1. AgTlSiSe$_4$ (space group #82): PET-OMAD-S (machine-learned potential) volume 25 Å3/atom
2. ZrPd$_6$Ga (space group #65), chemically ordered, Cmmm: DFT-PBEsol (remark: doubtful: it relaxed to a cell whose proportions differ from the given one's by over 8%) density of electronic states g(E) within roughly 0.4 eV on either side of the Fermi level 0.506 states/eV per atom, relative energy E$_{rel}$ (reference: P4/mmm ordering) 29.88 meV per atom
3. C$_6$Br$_6$ (space group #14), -0.75% isotropic strain within the (100) plane: HSE06+D3 maximum distance from C to its first-shell neighbors 1.397 Å, ε$_{zz}$ (z normal to the (100) plane) 0.434 %
4. PbTiGe2O7 (space group C2): DFT-PBEsol (remark: doubtful) effective mass of electrons 2.54 m0
5. TiSi$_3$TaC$_5$ (space group #156): MACE-MPA-0 (machine-learned potential) elastic stiffness constant C$_{44}$ 63.57 GPa, polycrystalline Poisson's ratio ν (Hill average) 0.298, longitudinal wave speed c$_L$ in a polycrystal 7.557 km s⁻¹, transverse elastic wave velocity in the polycrystal 4.054 km s⁻¹, elastic Debye temperature θ$_D$ 592.1 K
6. Ag2SbGaSe4 (space group Aem2): DFT-r2SCAN (remark: doubtful) effective mass of electrons 0.60 m0
7. CrTe2 (space group C2/m), spins parallel: DFT (LDA) density of electronic states g(E) within roughly 0.4 eV on either side of the Fermi level 0.582 states/eV per atom, degree of spin polarisation around E$_F$ 52.35 %, largest single-site spin moment (m$_{max}$) 2.463 μ_B
8. TaMoCo3Cu (space group R3m): DFT-PBEsol volume 12 Å3/atom
9. IrCo$_2$Ni$_2$ (space group #12): PBEsol+DMFT long-time d-shell moment in the paramagnet (maximum over sites) 0.873 μ_B, largest instantaneous d-shell moment m$_{inst}$ 1.658 μ_B, quasiparticle mass renormalization 2.144
10. CrMnPd6 (space group P4/mmm): DFT-PBEsol ρ$_{calc}$ 10.94 g/cm³, average distance from each atom to its closest neighbor 2.701 Å, lattice constant a 3.844 Å, c-axis length 7.660 Å, mean bond length between the Pd site and its 12 nearest neighbours 2.715 Å
11. MgGeS$_3$ (space group #62): evGW@r2SCAN calculated min. direct gap 1.224 eV, median of the optical transition energies 4.285 eV
12. MoS$_3$ (space group #62), (001) biaxial strain, ε$_∥$ = +2.4%, ε$_⊥$ = 0: DFT-HSE06 calculated min. direct gap 1.980 eV
13. VCr$_2$GaB$_4$ (space group #47): SevenNet-l3i5 (machine-learned potential) incompressibility 216 GPa
14. MnAu$_5$ (space group #59), non-spin-polarized: DFT-r2SCAN lattice constant a 3.625 Å, cell parameter along the b axis 8.712 Å, c-axis length 6.317 Å, ρ$_{calc}$ 17.31 g/cm³, average distance from each atom to its closest neighbor 2.747 Å
15. SrMnAs$_2$ (space group #139), under 1.5 GPa: DFT-HSE06 calculated electronic band gap 0.0 eV
16. TiZrVTe$_6$ (space group #8): r2SCAN+rVV10 mean bond length between the Ti site and its 6 nearest neighbours 2.769 Å